| Compound | Space group | Theory | Density of states within about 0.4 eV of the Fermi level [states/eV per atom] | Largest spin moment on one atom [μB] |
|---|---|---|---|---|
| Au1 Mn2 Si1 | P4/mmm | DFT (r2SCAN) | 0.569 | 2.965 |